First-principles data

Y3IrAg2 (P-3m1), (10-10) facet, 8.6 Å film by vdW-DF-C09 (remark: doubtful: it includes the strain energy of another functional's geometry) → specific surface energy 1.54 J m-2
BaInAs (Pnma), (001) facet, 9.5 Å film by HSE06 (remark: doubtful: it includes the strain energy of another functional's geometry) → specific surface energy 0.48 J m-2
Ru2Rh2NiAl5 (P4mm), (110) surface, 6.3 Å film by HSE06 (remark: doubtful: it includes the strain energy of another functional's geometry) → specific surface energy 2.28 J m-2
IrPt3Ni3 (R-3), (0001) facet, 8.6 Å film by HSE06 (remark: doubtful: it includes the strain energy of another functional's geometry) → specific surface energy 1.48 J m-2
NbW4Mo2 (Fmm2), (010) facet, 8.9 Å film by r2SCAN → specific surface energy 3.22 J m-2
Ni5As2 (Ibam), (010) facet, 11.2 Å film by LDA (remark: doubtful: it includes the strain energy of another functional's geometry) → specific surface energy 2.06 J m-2
ErCu2Si2 (I4/mmm), (100) facet, 7.8 Å film by PBEsol → specific surface energy 1.68 J m-2
MgPt3 (Pm-3m), (111) surface, 9.0 Å film by SCAN+rVV10 (remark: doubtful: it includes the strain energy of another functional's geometry) → specific surface energy 2.01 J m-2
KLiO (Cmce), (001) facet, 6.4 Å film by PET-OMat-S (machine-learned potential) → specific surface energy 0.66 J m-2
Pd2Te3 (R-3m), (11-20) facet, 8.1 Å film by PBEsol → specific surface energy 0.73 J m-2
PdHg (P213), (001) facet, 5.2 Å film by HSE06 (remark: doubtful: it includes the strain energy of another functional's geometry) → specific surface energy 0.69 J m-2
Ti3Co (Imm2), (100) surface, 8.6 Å film by SevenNet-0 (machine-learned potential) (remark: doubtful) → specific surface energy 2.00 J m-2
AgCuAl4 (P3m1), (11-20) surface, 7.1 Å film by PBEsol → specific surface energy 1.18 J m-2
β-MoNi4, (101) facet, 11.9 Å film by HSE06 (remark: doubtful: it includes the strain energy of another functional's geometry) → specific surface energy 2.82 J m-2
NiV2Se4 (C2/m), (010) facet, 5.0 Å film by HISS (remark: doubtful: it includes the strain energy of another functional's geometry) → specific surface energy 0.42 J m-2
Y2InSn2 (P4/mbm), (100) facet, 3.9 Å film by r2SCAN → specific surface energy 0.93 J m-2
V5Si (Cmmm), (010) surface, 18.3 Å film by optB88-vdW (remark: doubtful: it includes the strain energy of another functional's geometry) → specific surface energy 3.14 J m-2
MnRhP (Pnma), (001) facet, 10.5 Å film by PBEsol → specific surface energy 1.90 J m-2
Ca3Pd2Ag (P4/mmm), (110) facet, 7.5 Å film by PET-OMat-S (machine-learned potential) → specific surface energy 0.61 J m-2
Au6Cu5In (P2/m), (001) facet, 13.3 Å film by PET-OMat-S (machine-learned potential) → specific surface energy 1.04 J m-2
Sc2SbSe (P-6m2), (11-20) facet, 5.9 Å film by r2SCAN → specific surface energy 1.05 J m-2
LaTiAlGe2 (I-4m2), (100) surface, 4.1 Å film by r2SCAN+SOC (remark: doubtful: it includes the strain energy of another functional's geometry) → specific surface energy 1.27 J m-2
MgIrZn (I4mm), (110) facet, 13.3 Å film by PET-OMAD-S (machine-learned potential) → specific surface energy 1.55 J m-2
CrB-type VB (Cmcm), (100) surface, 7.5 Å film by PBEsol → specific surface energy 4.83 J m-2
SrNiCu2 (R-3m), (10-10) surface, 4.7 Å film by HSE06 (remark: doubtful: it includes the strain energy of another functional's geometry) → specific surface energy 0.98 J m-2
LaRhNiP2 (P4/nmm), (100) facet, 12.2 Å film by PET-OMat-S (machine-learned potential) → specific surface energy 1.01 J m-2
Ag2Zn8Ga (C2/m), (001) facet, 6.3 Å film by HSE06 (remark: doubtful: it includes the strain energy of another functional's geometry) → specific surface energy 0.92 J m-2
Ti6Ga2As (P-62m), (10-10) facet, 18.1 Å film by PBEsol → specific surface energy 2.31 J m-2
Ni8ZnSi2 (Immm), (001) facet, 15.8 Å film by LDA (remark: doubtful: it includes the strain energy of another functional's geometry) → specific surface energy 2.81 J m-2
Sn4SbP2 (R-3m), (10-11) facet, 7.0 Å film by SevenNet-0 (machine-learned potential) → specific surface energy 0.20 J m-2
BaCu8P4 (P-1), (100) facet, 5.0 Å film by PBEsol → specific surface energy 1.21 J m-2
CaO2 (Immm), (001) facet, 6.8 Å film by SCAN+rVV10 (remark: doubtful: it includes the strain energy of another functional's geometry) → specific surface energy 0.95 J m-2